Computed values

Mg₂SnPbSe₄ (space group R3m); PET-OMat-S (machine-learned potential); C44: 35.88 GPa; Poisson's ratio (Hill): 0.271; longitudinal wave velocity of the polycrystalline aggregate: 3.939 km s⁻¹; aggregate shear-wave velocity VS: 2.209 km s⁻¹; elastic Debye temperature θD: 250.8 K
PuRbCO₅ (space group P6₃/mmc); r2SCAN (remark: doubtful); C44: 20.39 GPa; Poisson's ratio (Hill): 0.208; longitudinal wave velocity of the polycrystalline aggregate: 3.457 km s⁻¹; aggregate shear-wave velocity VS: 2.098 km s⁻¹; elastic Debye temperature θD: 278.9 K
CsCl3 (space group R-3m); r2SCAN; C44: -1.84 GPa
Mn₃S₂Te (space group P6₃mc); SevenNet-l3i5 (machine-learned potential); C44: 12.60 GPa; Poisson's ratio (Hill): 0.370; longitudinal wave velocity of the polycrystalline aggregate: 3.909 km s⁻¹; aggregate shear-wave velocity VS: 1.775 km s⁻¹; elastic Debye temperature θD: 204.3 K
CoPtNi2 (space group I-4m2); EAM (force field); C44: 96.92 GPa; Poisson's ratio (Hill): 0.358; longitudinal wave velocity of the polycrystalline aggregate: 4.630 km s⁻¹; aggregate shear-wave velocity VS: 2.175 km s⁻¹; elastic Debye temperature θD: 321.9 K
VCaAsO₆ (space group P312); PET-MAD-S 1.6 (machine-learned potential); C44: 45.55 GPa; Poisson's ratio (Hill): 0.305; longitudinal wave velocity of the polycrystalline aggregate: 6.900 km s⁻¹; aggregate shear-wave velocity VS: 3.656 km s⁻¹; elastic Debye temperature θD: 536.5 K
Al₇Ag₂Y₃ (space group R-3m); PET-MAD-S 1.6 (machine-learned potential); C44: 51.09 GPa; Poisson's ratio (Hill): 0.242; longitudinal wave velocity of the polycrystalline aggregate: 5.507 km s⁻¹; aggregate shear-wave velocity VS: 3.213 km s⁻¹; elastic Debye temperature θD: 394.8 K
Cu4Cl2IBr (space group I-4); PET-OMAD-S+D3(BJ) (machine-learned potential); C44: 19.99 GPa; Poisson's ratio (Hill): 0.412; longitudinal wave velocity of the polycrystalline aggregate: 3.820 km s⁻¹; aggregate shear-wave velocity VS: 1.477 km s⁻¹; elastic Debye temperature θD: 182.7 K
Ga₃PtLa (space group I4mm); PET-OMat-S (machine-learned potential); C44: 38.24 GPa; Poisson's ratio (Hill): 0.331; longitudinal wave velocity of the polycrystalline aggregate: 3.811 km s⁻¹; aggregate shear-wave velocity VS: 1.918 km s⁻¹; elastic Debye temperature θD: 234.0 K
CdK₂SiTe₄ (space group I-42m); PET-MAD-S 1.6 (machine-learned potential); C44: 9.30 GPa; Poisson's ratio (Hill): 0.258; longitudinal wave velocity of the polycrystalline aggregate: 2.769 km s⁻¹; aggregate shear-wave velocity VS: 1.581 km s⁻¹; elastic Debye temperature θD: 162.6 K
W₈Cu (space group I4/mmm); MACE-MPA-0 (machine-learned potential); C44: 106.9 GPa; Poisson's ratio (Hill): 0.357; longitudinal wave velocity of the polycrystalline aggregate: 4.743 km s⁻¹; aggregate shear-wave velocity VS: 2.239 km s⁻¹; elastic Debye temperature θD: 299.7 K
CdB2GeO6 (space group R-3); MACE-MPA-0 (machine-learned potential); C44: 44.96 GPa; Poisson's ratio (Hill): 0.286; longitudinal wave velocity of the polycrystalline aggregate: 6.724 km s⁻¹; aggregate shear-wave velocity VS: 3.678 km s⁻¹; elastic Debye temperature θD: 565.8 K